Computed values

rutile MgF2, inner-shell 2p3/2 electrons of Mg atoms by HSE06 → binding energy with respect to the top of the valence band 45.86 eV